Calculated properties

With r2SCAN with HSE06 band edges, we obtain for an interstitial fluorine atom (F<sub>i</sub>) in zincblende gallium arsenide [F-43m, no. 216] (remark: a lower state may be missing; a charge may not be stable; a further charge may be stable) a highest stable charge state of 1 e and a lowest stable net charge of -1 e.

With ωB97M-V//ωB97X-D3(BJ), we obtain for gaseous HfI(NMe2) (name: (dimethylamido)iodohafnium) a lowest-energy spin multiplicity of 1.

Calculations on an N dangling bond (backed by three Ga) near the interface of Al<sub>2</sub>O<sub>3</sub> on GaN(0001) (1.1 Å into the GaN from interface 2, the N face, (000-1), of GaN against Al2O3, total charge 0, reaction: among the atoms of N• + H2, a step that breaks N-H and forms N-H) with hybrid DFT (HSE06) (remark: one path at one site in one model; the dangling bond's spin starts on another atom; not checked against measurements) yield an energy difference between final and initial states, E<sub>f</sub> − E<sub>i</sub> of 0.00 eV.

Calculations on aqueous Si(OSiH3)3-NHSiH3 (before any attack on the bond shown by the dash) with ωB97M-V/SMD//B3LYP-D4 yield a Si-N WBO (bond to leaving group) of 0.79, a q<sub>IAO</sub>(central Si) of 1.90 e, a partial charge on the leaving nitrogen from intrinsic atomic orbital analysis of -1.20 e, a HOMO level of -9.997 eV and a LUMO eigenvalue (state may have diffuse character) of 0.778 eV.

Calculations on an O atom (neighbours Ga at 1.91 Å (which has 4 O), Zn at 1.92 Å (4 O), Ga at 1.94 Å (4 O), Zn at 2.43 Å (4 O); 2.71 Å from the defect) at an O vacancy (charge +2; the missing O was bonded to 2 In and 2 Zn; nearest metals In at 2.0 Å, Zn at 2.2 Å, Zn at 2.3 Å, Ga at 3.4 Å and Ga at 3.8 Å) in amorphous InGaZnO4 of low density (5.24 g/cm³) with HSE06 on r2SCAN geometries (remark: such values missed their lab check; a learned potential made the glass; includes a lasting rearrangement of the glass) yield a C_Q(¹⁷O) of 3.99 MHz and a quadrupolar asymmetry parameter η<sub>Q</sub> of 0.06.

Calculations on Al(N(CH<sub>3</sub>)<sub>2</sub>)2Cp(ads) on aluminum/cobalt-terminated CoAl(110) with detailed balance with unit sticking on rev-vdW-DF2 (remark: this method missed its lab check on binding energies; the program warned about an electronic state) yield a log10 of the desorption rate constant in s⁻¹ at 200 °C of -15.0, a log10 of the desorption rate constant in s⁻¹ at 300 °C of -8.7 and a log10 of the desorption rate constant in s⁻¹ at 400 °C of -4.2.

Calculations on interstitial O at the asymmetric 52.2° grain boundary (3 -4 0)/(2 -11 10) (Σ75) in bcc W (site ranked 3 of 117 from the most stable by a learned potential, 0.66 solute atoms per nm²) with DFT (r2SCAN) (remark: not checked against measurements) yield a segregation energy relative to the most stable bulk W site (negative = bound) of -3.35 eV.

With harmonic transition-state theory on rev-vdW-DF2, we obtain for HCOOH* → HCOO* + H* on Ru(0001) precovered with 9.8 CO/nm² (lateral cell area: 1.02 nm²) (remark: this method missed its lab check on clean surfaces' barriers; any barrier to entering the layer is left out) a decadic logarithm of the reactive sticking coefficient at 300 °C in the absence of blocking by the layer of -0.1.

With transition-state theory on r2SCAN+rVV10, we obtain for the reaction B-O + NH3 → B-NH2 + H-O of one molecule with one B-O bond in borophosphosilicate glass (Si<sub>28</sub>B<sub>6</sub>P<sub>4</sub>O<sub>75</sub>, B:P:Si = 3:2:14) (single site picked for low TS energy, d(B–O) = 1.37 Å, attacked B coordination 3 O, leaving O coordination 1 B + 1 Si, ∠B–O–Si = 144°) (remark: not checked against measurements; the glass is a bond-switching model; other bonds change too; may be several orders of magnitude too high; the highest of 3 saddles; rough, as the saddle's unstable mode wasn't resolved; no tunnelling or back reaction) a log10 rate coefficient (s⁻¹, molecule already at the bond, 25 °C) of -1.5 and a log10(r/s⁻¹) for the per-bond rate r at 25 °C and an equilibrium gas pressure of 1 bar of -3.3.

With ωB97M-V//ωB97X-D3(BJ), we obtain for the gas-phase dissociative electron attachment e⁻ + RuCpH → RuH + Cp⁻ (remark: not checked against measurements) a thermodynamic threshold energy at 0 K of 1.97 eV.

Calculations on RuO4 adsorbed on m-ZrO<sub>2</sub>(-111) hydroxylated with 4.5 bridging OH nm⁻² (slab cell with a surface area of 1.33 nm²) with HSE06-D3(BJ)//r2SCAN+rVV10 (remark: not checked against measurements; includes a rearrangement of the surface) yield a molecular adsorption energy (negative if bound) of -1.30 eV.

With DLPNO-CCSD(T)/CBS//B3LYP-D4 plus ωB97M-V/SMD solvation with no outer waters, we obtain for the aqueous complexation reaction [In(H<sub>2</sub>O)<sub>6</sub>]3+ + C<sub>3</sub>H<sub>4</sub>N<sub>2</sub> = [In(C<sub>3</sub>H<sub>4</sub>N<sub>2</sub>)(H<sub>2</sub>O)<sub>5</sub>]3+ + H<sub>2</sub>O (ligand, in any protonation state: imidazole) (remark: the same calculation in ωB97M-V/SMD missed its lab check; the method's mean absolute error on like measurements is 9.5 log units) a log10 of the complex formation constant at 25 °C of 7.0.

Calculations on a 6-layer stack of BN in Ab Bc Ca Ab Bc Ca stacking (sites lettered from the bottom, anions in capitals) with r2SCAN+rVV10 (remark: not checked against measurements) yield a valence-band maximum (VBM) at K vs. vacuum above the slab of -5.480 eV, a layer-resolved VBM weight (layer 1, numbered bottom to top) of 100 %, a layer-resolved VBM weight (layer 2, numbered bottom to top) of 0.00 %, a layer-resolved VBM weight (layer 3, numbered bottom to top) of 0.00 %, a layer-resolved VBM weight (layer 4, numbered bottom to top) of 0.00 % and a layer-resolved VBM weight (layer 5, numbered bottom to top) of 0.00 %.

Calculations on polar o-Hf<sub>0.5</sub>Zr<sub>0.5</sub>O<sub>2</sub> with 18.8% of the cations replaced by Sn (zero stress, one Hf<sub>13</sub>Zr<sub>13</sub>Sn<sub>6</sub>O<sub>64</sub> special quasirandom structure (SQS)) with DFT-LDA (remark: not checked against measurements) yield a computed electronic band gap (counting any defect levels) of 3.43 eV.

With r2SCAN ΔSCF on r2SCAN+rVV10 geometries, we obtain for an O atom (bonded to C and Pt; one of 4 alike) of gaseous bis(acetylacetonato)platinum (Pt(acac)2) (isolated molecule) (remark: its lab check passed, but lacked some of these elements) an O 1s CEBE (vs. vacuum, calibrated to one measured line) of 537.41 eV, a XPS chemical shift of O 1s vs. O bonded to 2 H in H<sub>2</sub>O(g) of -2.49 eV, an O 1s BE shift, initial-state part (reference: O bonded to 2 H in gas-phase H<sub>2</sub>O) of 0.43 eV and a final-state component ΔE<sub>final</sub> of the O 1s shift from O bonded to 2 H in H<sub>2</sub>O gas of -2.92 eV.

With PBE0-D3(BJ)//ωB97X-D3(BJ), we obtain for the gas-phase dissociative electron attachment e⁻ + HfCpH2 → HfH2 + Cp⁻ (remark: not checked against measurements) a thermodynamic threshold energy at 0 K of 3.03 eV.

Calculations on the gas-phase reaction Ta(NEtMe)5 → Ta(NEtMe)4 + NEtMe with ωB97M(2)//PBE0-D3(BJ) (remark: not checked against measurements) yield a BDE at 298 K of 295.8 kJ/mol.

With PBE0-D3(BJ)//ωB97X-D3(BJ), we obtain for the electron-impact fragmentation of HfCl<sub>3</sub>I gas into the cation HfCl<sub>3</sub>⁺ and the atomic anion I⁻ (remark: not checked against measurements) a thermodynamic threshold energy at 0 K of 8.48 eV.

Calculations on the gas-phase reaction Ge(NEtMe)4 + HF → GeF(NEtMe)3 + HNEtMe with ωB97M-V//PBE0-D3(BJ) (remark: not checked against measurements; the reactants first form a complex; the barrier from the reactants' complex may be much higher) yield a single-step enthalpy barrier at 298 K from separated reactants of -0.8 kJ/mol, a ΔG^‡ at 298 K, 1 bar for one step, referenced to isolated reactants of 42 kJ/mol, a ΔG^‡ at 500 K, 1 bar for one step, referenced to isolated reactants of 72 kJ/mol and a ΔG^‡ at 700 K, 1 bar for one step, referenced to isolated reactants of 102 kJ/mol.

Calculations on Al- and Nb-codoped o-HfO<sub>2</sub> (Pca2₁), Al at 12.5% and Nb at 12.5% of the cation sublattice (zero stress, one Hf<sub>24</sub>Al<sub>4</sub>Nb<sub>4</sub>O<sub>64</sub> special quasirandom structure (SQS)) with r2SCAN+rVV10 yield an effective CN of O of 3.1 and a mean bond length around O of 2.071 angstrom.

With binary-encounter-Bethe (BEB) theory on Hartree-Fock orbitals with an ωB97M-V threshold, we obtain for gaseous TiCp(OH)2 (name: (cyclopentadienyl)dihydroxotitanium) (remark: not checked against measurements; Hartree-Fock's electronic state may differ from DFT's) a Maxwellian electron-impact ionization rate coefficient at T<sub>e</sub> = 2 eV of 1.1e-15 m³/s, a Maxwellian electron-impact ionization rate coefficient at T<sub>e</sub> = 3 eV of 5.9e-15 m³/s, a Maxwellian electron-impact ionization rate coefficient at T<sub>e</sub> = 5 eV of 2.9e-14 m³/s and a Maxwellian electron-impact ionization rate coefficient at T<sub>e</sub> = 10 eV of 1.3e-13 m³/s.

Calculations on a silicon self-interstitial (Si<sub>i</sub>) in α-quartz silica [P3<sub>2</sub>21, no. 154] (charge +2, C1 symmetry, local vibrational mode: the 2nd highest of 3 found about its light atoms, mostly of atoms other than the defect's Si, in a phonon gap) with RPBE at r2SCAN's lattice (remark: its lab check passed, but had no case like this; further local modes may be missing) yield a mode frequency (harmonic) of 955 cm-1.

With DFT (PBEsol), we obtain for wurtzite GaN with 16.7% Sc on the cation sublattice ((0001) film, equibiaxial strain +1%, one SQS realization, cell contents Ga<sub>40</sub>Sc<sub>8</sub>N<sub>48</sub>) (remark: the same calculation in r2SCAN+rVV10 missed its lab check) an ε<sub>∞</sub> perpendicular to c of 6.12 and an ion-clamped dielectric constant parallel to c of 6.28.

With LAK on r2SCAN geometries, we obtain for a Zn atom (bonded to 4 O; 3.23 Å from the defect) at an O vacancy holding one H (charge -1; as H on metal; the missing O was bonded to 3 In and 1 Zn; nearest metals Zn at 1.7 Å, In at 2.1 Å, In at 2.4 Å, In at 2.5 Å and In at 3.5 Å) in amorphous indium gallium zinc oxide with an atomic ratio of In:Ga:Zn = 3:1:2 (remark: such values missed their lab check; a learned potential made the glass; it may ionize in a larger cell; metals trap two of the electrons, and in HSE06 such forms are almost never as stable as charge +1) a ⁶⁷Zn quadrupole coupling C_Q (eQV_zz/h) of 27.7 MHz.

With PBEsol on HSE06 geometries, we obtain for oxygen-site fluorine (FO) in HfZrO<sub>4</sub> (HZO) [Pc, no. 7] (polar orthorhombic phase, Hf and Zr in alternate (001) planes, charge 0, spin 1/2, on the O site with 1 Hf and 2 Zr at a mean 2.11 Å, about C1 symmetry, nucleus: Zr with 7 O at 2.07 to 2.22 Å, 3.33 Å from the atom with the most spin) a site spin magnetisation (Voronoi-cell integration) of 0.123 electrons.

Calculations on an In atom (bonded to 6 O; 3.49 Å from the defect) at interstitial H (charge -1; as H on metal; nearest metals In at 1.9 Å, In at 2.0 Å, In at 3.2 Å, In at 3.4 Å and In at 3.5 Å) in amorphous indium-gallium oxide (3:1 In:Ga) with LAK on r2SCAN geometries (remark: such values missed their lab check, which had only other elements; a learned potential made the glass; usually not the lowest form at this charge) yield a ¹¹⁵In NMR quadrupolar coupling parameter C_Q of 140 MHz.

With harmonic transition-state theory on rev-vdW-DF2, we obtain for CH<sub>3</sub>N(ads) → CH<sub>2</sub>N(ads) + H(ads) on NiAl(110) with mixed Al/Ni termination (remark: this method missed its lab check on barriers) a log10 of the forward rate constant in s⁻¹ at 200 °C of 3.7, a log10 of the forward rate constant in s⁻¹ at 300 °C of 5.3, a log10 of the forward rate constant in s⁻¹ at 400 °C of 6.4 and a log10 of the reverse reaction rate per site in s⁻¹ at unit coverages and 300 °C of 7.7.

With PBE0-D3(BJ)/SMD//B3LYP-D4, we obtain for Sn-O bond breaking by H<sub>2</sub>SO<sub>4</sub>(aq) in SnO<sub>2</sub> modeled as a Sn(OH)<sub>3</sub>-OSn(OH)<sub>3</sub> cluster (1 M pre-complexed etchant, +3 explicit H2O, new metal-ligand bond forms first) (remark: this method missed its lab check; includes the metal's uptake of water; the metal may hold too few waters; forms with a further bridge, which can be much lower, were left out) a Gibbs free energy of association of the separated reactants into the reactant complex at 25 °C of -88.7 kJ/mol, a first transition-state free energy referenced to the reactants at infinite separation (tin–oxygen bond formation, 25 °C) of -68.0 kJ/mol, a Gibbs free energy of the first intermediate (bond intact, new non-water ligand on the metal) relative to the separated reactants at 25 °C of -119.4 kJ/mol, a Gibbs free energy of the second intermediate (bond intact, new non-water ligand on the metal) relative to the separated reactants at 25 °C of -73.3 kJ/mol, a free energy at 25 °C of the third activated complex (cleavage of the Sn-O bond) with the separated reactants taken as zero of -71.2 kJ/mol and a Gibbs free energy change from the separated reactants to the product complex at 25 °C of -78.8 kJ/mol.

Calculations on the dissociation of adsorbed CH<sub>3</sub>CH(CH<sub>3</sub>)NC into adsorbed CH<sub>3</sub>CH(CH<sub>2</sub>)NC and H on Ni(111) with harmonic transition-state theory on RPBE//rev-vdW-DF2 yield a log10 of the forward rate constant in s⁻¹ at 200 °C of -0.5, a log10 of the forward rate constant in s⁻¹ at 300 °C of 1.7, a log10 of the forward rate constant in s⁻¹ at 400 °C of 3.3 and a log10 of the reverse reaction rate per site in s⁻¹ at unit coverages and 300 °C of 8.8.

Calculations on Sc- and Ta-codoped o-ZrO<sub>2</sub> (Pca2₁), Sc at 12.5% and Ta at 12.5% of the cation sublattice (unstressed, one Zr<sub>24</sub>Sc<sub>4</sub>Ta<sub>4</sub>O<sub>64</sub> special quasi-random structure, single-domain, long axis labelled 1, positive 3 along the polarization relative to the fluorite parent phase) with r2SCAN+rVV10 (remark: not checked against measurements) yield a d<sub>33</sub> of -2.5 pm/V, a d<sub>31</sub> of -4.0 pm/V, a d<sub>32</sub> of -2.8 pm/V, a d<sub>15</sub> of -3.9 pm/V, a d<sub>24</sub> of 8.1 pm/V and a d33,f (clamped film, along c) of -4.46 pm/V.

With PBEsol on HSE06 geometries, we obtain for indium-site chromium (CrIn) in bixbyite indium oxide [Ia-3, no. 206] (charge +1, spin 1, on the In site with 6 O at a mean 2.19 Å, about C2 symmetry, nucleus: In with 6 O at 2.13 to 2.26 Å, 3.33 Å from the atom with the most spin, mean of 2 alike) a site spin magnetisation (Voronoi-cell integration) of 0.008 electrons.

With PBEsol ΔSCF on r2SCAN+rVV10 geometries, we obtain for a Hf atom (in Cl3Hf; bonded to 3 Cl, and to 3 Ir of the surface) of the adsorbed product of the step HfCl4 → HfCl3* + Cl* on pristine Ir(111) (coverage = 0.98/nm2) (remark: not checked against measurements; the product may have lower forms; less sure for a transition metal in a compound) a work-function-corrected Hf 4f7/2 binding energy shift vs. Hf with 4 bonded Cl neighbours in HfCl<sub>4</sub> vapour (Φ of the adsorbate-free surface added) of -2.85 eV.